DFT results

orthorhombic KCN (Pmmn, orthorhombic) was studied in DFT-PBEsol, where its atomic volume equals 22.2 A^3/atom.
Within DFT-PBEsol, IrGe2 (Pnnm) is found to have an atomic volume of 16.9 A^3/atom.